Compound & Case & Functional & Remark & Result \\
\hline
gas-phase reaction HfF → Hf + F & - & a collision-limit estimate on ωB97M-V//PBE0-D3(BJ) & not checked against measurements; spin-orbit coupling is treated only roughly & upper-bound log10 k(p→∞) at 200 °C, with k in s⁻¹ -56.1; upper-bound log10 k(p→∞) at 300 °C, with k in s⁻¹ -43.6; upper-bound log10 k(p→∞) at 400 °C, with k in s⁻¹ -34.9 \\
gas-phase reaction InCl2(NCO) → InCl2 + NCO & - & a collision-limit estimate on CCSD(T)//PBE0-D3(BJ) & not checked against measurements & upper-bound log10 k(p→∞) at 200 °C, with k in s⁻¹ -19.5; upper-bound log10 k(p→∞) at 300 °C, with k in s⁻¹ -12.9; upper-bound log10 k(p→∞) at 400 °C, with k in s⁻¹ -8.3 \\
the gas-phase reaction LaI2 → LaI + I & - & a collision-limit estimate on r2SCAN-D4//PBE0-D3(BJ) & not checked against measurements; a ground state's spin is unsure & upper-bound log10 k(p→∞) at 200 °C, with k in s⁻¹ -25.6; upper-bound log10 k(p→∞) at 300 °C, with k in s⁻¹ -18.5; upper-bound log10 k(p→∞) at 400 °C, with k in s⁻¹ -13.5 \\
gas-phase reaction SiMe2F2 → SiMe2F + F & - & a collision-limit estimate on ωB97M-V//PBE0-D3(BJ) & not checked against measurements & upper-bound log10 k(p→∞) at 200 °C, with k in s⁻¹ -57.7; upper-bound log10 k(p→∞) at 300 °C, with k in s⁻¹ -44.5; upper-bound log10 k(p→∞) at 400 °C, with k in s⁻¹ -35.2 \\
gas-phase reaction CrCl4 → CrCl3 + Cl & - & a collision-limit estimate on ωB97M-V//PBE0-D3(BJ) & not checked against measurements & upper-bound log10 k(p→∞) at 200 °C, with k in s⁻¹ -7.1; upper-bound log10 k(p→∞) at 300 °C, with k in s⁻¹ -2.8; upper-bound log10 k(p→∞) at 400 °C, with k in s⁻¹ 0.1 \\
gas-phase reaction Ge(SiCl3)Cl3 → GeCl3 + SiCl3 & - & a collision-limit estimate on ωB97M-V//PBE0-D3(BJ) & not checked against measurements & upper-bound log10 k(p→∞) at 200 °C, with k in s⁻¹ -11.4; upper-bound log10 k(p→∞) at 300 °C, with k in s⁻¹ -5.9; upper-bound log10 k(p→∞) at 400 °C, with k in s⁻¹ -2.1 \\
gas-phase reaction PdMe2(PMe3)2 → PdMe(PMe3)2 + Me & - & a collision-limit estimate on CCSD(T)//PBE0-D3(BJ) & not checked against measurements & upper-bound log10 k(p→∞) at 200 °C, with k in s⁻¹ -6.8; upper-bound log10 k(p→∞) at 300 °C, with k in s⁻¹ -2.2; upper-bound log10 k(p→∞) at 400 °C, with k in s⁻¹ 1.0 \\
gas-phase reaction MnCl3 → MnCl2 + Cl & - & a collision-limit estimate on r2SCAN-D4//PBE0-D3(BJ) & not checked against measurements & upper-bound log10 k(p→∞) at 200 °C, with k in s⁻¹ -8.8; upper-bound log10 k(p→∞) at 300 °C, with k in s⁻¹ -4.6; upper-bound log10 k(p→∞) at 400 °C, with k in s⁻¹ -1.6 \\
gas-phase reaction Ga(dmap) → Ga + dmap & dmap: 1-dimethylamino-2-propoxo & a collision-limit estimate on ωB97M(2)//PBE0-D3(BJ) & not checked against measurements & upper-bound log10 k(p→∞) at 200 °C, with k in s⁻¹ -31.5; upper-bound log10 k(p→∞) at 300 °C, with k in s⁻¹ -23.0; upper-bound log10 k(p→∞) at 400 °C, with k in s⁻¹ -17.0 \\
gas-phase reaction Zr(NHiPr)(NMe2)3 → Zr(NMe2)3 + NHiPr & - & a collision-limit estimate on PBE0-D3(BJ) & not checked against measurements & upper-bound log10 k(p→∞) at 200 °C, with k in s⁻¹ -22.0; upper-bound log10 k(p→∞) at 300 °C, with k in s⁻¹ -14.7; upper-bound log10 k(p→∞) at 400 °C, with k in s⁻¹ -9.5 \\
gas-phase reaction AgCl → Ag + Cl & - & a collision-limit estimate on ωB97M(2)//PBE0-D3(BJ) & not checked against measurements & upper-bound log10 k(p→∞) at 200 °C, with k in s⁻¹ -19.6; upper-bound log10 k(p→∞) at 300 °C, with k in s⁻¹ -13.6; upper-bound log10 k(p→∞) at 400 °C, with k in s⁻¹ -9.4 \\
gas-phase reaction SiMe3(hfac) → SiMe3 + hfac & hfac: hexafluoroacetylacetonato & a collision-limit estimate on PBE0-D3(BJ) & not checked against measurements & upper-bound log10 k(p→∞) at 200 °C, with k in s⁻¹ -27.0; upper-bound log10 k(p→∞) at 300 °C, with k in s⁻¹ -18.7; upper-bound log10 k(p→∞) at 400 °C, with k in s⁻¹ -12.9 \\
the gas-phase reaction Si(NMe2)3(NEt2) → Si(NMe2)2(NEt2) + NMe2 & - & a collision-limit estimate on r2SCAN-D4//PBE0-D3(BJ) & not checked against measurements & upper-bound log10 k(p→∞) at 200 °C, with k in s⁻¹ -19.8; upper-bound log10 k(p→∞) at 300 °C, with k in s⁻¹ -12.7; upper-bound log10 k(p→∞) at 400 °C, with k in s⁻¹ -7.8 \\
the gas-phase reaction Hf(NH2)3(NMe2) → Hf(NH2)3 + NMe2 & - & a collision-limit estimate on r2SCAN-D4//PBE0-D3(BJ) & not checked against measurements; a structure keeps a stray imaginary mode & upper-bound log10 k(p→∞) at 200 °C, with k in s⁻¹ -20.5; upper-bound log10 k(p→∞) at 300 °C, with k in s⁻¹ -13.6; upper-bound log10 k(p→∞) at 400 °C, with k in s⁻¹ -8.7 \\
the gas-phase reaction Ta(OH)4 → Ta(OH)3 + OH & - & a collision-limit estimate on ωB97M-V//PBE0-D3(BJ) & not checked against measurements & upper-bound log10 k(p→∞) at 200 °C, with k in s⁻¹ -29.5; upper-bound log10 k(p→∞) at 300 °C, with k in s⁻¹ -21.3; upper-bound log10 k(p→∞) at 400 °C, with k in s⁻¹ -15.6 \\
gas-phase reaction Cu(hfac)(py) → Cu(hfac) + pyridine & hfac: hexafluoroacetylacetonato, py: pyridine & a collision-limit estimate on CCSD(T)//PBE0-D3(BJ) & not checked against measurements & upper-bound log10 k(p→∞) at 200 °C, with k in s⁻¹ 0.6; upper-bound log10 k(p→∞) at 300 °C, with k in s⁻¹ 3.7; upper-bound log10 k(p→∞) at 400 °C, with k in s⁻¹ 6.0 \\
the gas-phase reaction SnMe3(CH2SiMe3) → SnMe3 + CH2SiMe3 & - & a collision-limit estimate on r2SCAN-D4//PBE0-D3(BJ) & not checked against measurements & upper-bound log10 k(p→∞) at 200 °C, with k in s⁻¹ -9.4; upper-bound log10 k(p→∞) at 300 °C, with k in s⁻¹ -4.2; upper-bound log10 k(p→∞) at 400 °C, with k in s⁻¹ -0.6 \\
gas-phase reaction SnCl4(OH2) → SnCl4 + H2O & - & a collision-limit estimate on CCSD(T)//PBE0-D3(BJ) & not checked against measurements; at the collision or kT/h limit & upper-bound log10 k(p→∞) at 200 °C, with k in s⁻¹ 13.0 \\
gas-phase reaction GeH2F2 → GeH2F + F & - & a collision-limit estimate on PBE0-D3(BJ) & not checked against measurements & upper-bound log10 k(p→∞) at 200 °C, with k in s⁻¹ -40.2; upper-bound log10 k(p→∞) at 300 °C, with k in s⁻¹ -30.1; upper-bound log10 k(p→∞) at 400 °C, with k in s⁻¹ -23.1 \\
gas-phase reaction [InCl2(OH)]2 → 2 InCl2(OH) & - & a collision-limit estimate on r2SCAN-D4//PBE0-D3(BJ) & not checked against measurements & upper-bound log10 k(p→∞) at 200 °C, with k in s⁻¹ -4.0; upper-bound log10 k(p→∞) at 300 °C, with k in s⁻¹ 0.3; upper-bound log10 k(p→∞) at 400 °C, with k in s⁻¹ 3.3 \\
gas-phase reaction HfCl3I → HfCl2I + Cl & - & a collision-limit estimate on r2SCAN-D4//PBE0-D3(BJ) & not checked against measurements & upper-bound log10 k(p→∞) at 200 °C, with k in s⁻¹ -38.5; upper-bound log10 k(p→∞) at 300 °C, with k in s⁻¹ -28.8; upper-bound log10 k(p→∞) at 400 °C, with k in s⁻¹ -21.9 \\
gas-phase reaction Pt(PF3)2 → Pt(PF3) + PF3 & - & a collision-limit estimate on CCSD(T)//PBE0-D3(BJ) & not checked against measurements & upper-bound log10 k(p→∞) at 200 °C, with k in s⁻¹ -1.5; upper-bound log10 k(p→∞) at 300 °C, with k in s⁻¹ 1.8; upper-bound log10 k(p→∞) at 400 °C, with k in s⁻¹ 4.2 \\
gas-phase reaction W(CO)5(CNMe) → W(CO)4(CNMe) + CO & CNMe: methyl isocyanide & a collision-limit estimate on ωB97M-V//PBE0-D3(BJ) & not checked against measurements & upper-bound log10 k(p→∞) at 200 °C, with k in s⁻¹ -0.7; upper-bound log10 k(p→∞) at 300 °C, with k in s⁻¹ 2.9; upper-bound log10 k(p→∞) at 400 °C, with k in s⁻¹ 5.3 \\
gas-phase reaction AlCl2Br → AlCl2 + Br & - & a collision-limit estimate on PBE0-D3(BJ) & not checked against measurements & upper-bound log10 k(p→∞) at 200 °C, with k in s⁻¹ -27.7; upper-bound log10 k(p→∞) at 300 °C, with k in s⁻¹ -20.0; upper-bound log10 k(p→∞) at 400 °C, with k in s⁻¹ -14.6 \\